Simulation summary

HSE run on monoclinic HfO2 (space group P21/c), Ca on Hf's site next to interstitial H, charge 0, spin 1/2, about C1 symmetry, nucleus: O with 2 Hf at 2.07 to 2.12 Å, 1 O at 2.31 Å and 1 Ca at 2.48 Å, with the most spin (remark: this charge is never the stable one) finished: smallest-magnitude principal value of the ¹⁷O hyperfine tensor = 42.6 MHz, intermediate-magnitude principal value of the ¹⁷O hyperfine tensor = 44.4 MHz, ¹⁷O principal hyperfine coupling constant (largest in magnitude) = -251 MHz, core contribution to the ¹⁷O Fermi contact term = 84.2 MHz
HSE run on alpha-Al2O3, Zr_Al–Zr_Al center, charge -1, spin 1/2, about Ci symmetry, nucleus: O with 3 Al at 1.82 to 2.11 Å and 1 Zr at 2.15 Å, 2.15 Å from the atom with the most spin, mean of 2 alike finished: smallest-magnitude principal value of the ¹⁷O hyperfine tensor = 1.18 MHz, intermediate-magnitude principal value of the ¹⁷O hyperfine tensor = 1.64 MHz, ¹⁷O principal hyperfine coupling constant (largest in magnitude) = -10.4 MHz, core contribution to the ¹⁷O Fermi contact term = 2.27 MHz
HSE run on HfZrO4 (space group Pc), N on O's site next to N on O's site, polar orthorhombic phase, Hf and Zr in alternate (001) planes, charge +1, spin 1/2, on the O site with 1 Hf and 2 Zr at a mean 2.11 Å and the O site with 1 Hf and 2 Zr at a mean 2.11 Å, about C1 symmetry, nucleus: O with 2 Hf at 2.13 to 2.25 Å and 2 Zr at 2.13 to 2.26 Å, 3.13 Å from the atom with the most spin finished: smallest-magnitude principal value of the ¹⁷O hyperfine tensor = -2.08 MHz, intermediate-magnitude principal value of the ¹⁷O hyperfine tensor = -2.78 MHz, ¹⁷O principal hyperfine coupling constant (largest in magnitude) = -7.27 MHz, core contribution to the ¹⁷O Fermi contact term = 0.78 MHz
HSE run on monoclinic ZrO2 (space group P21/c), Al on Zr's site next to C on O's site, charge 0, spin 1/2, on the O site with 3 Zr at a mean 2.09 Å, about C1 symmetry, nucleus: O with 3 Zr at 2.10 to 2.19 Å, 2.76 Å from the atom with the most spin (remark: this charge is never the stable one) finished: smallest-magnitude principal value of the ¹⁷O hyperfine tensor = -8.49 MHz, intermediate-magnitude principal value of the ¹⁷O hyperfine tensor = -8.61 MHz, ¹⁷O principal hyperfine coupling constant (largest in magnitude) = -24.5 MHz, core contribution to the ¹⁷O Fermi contact term = 4.16 MHz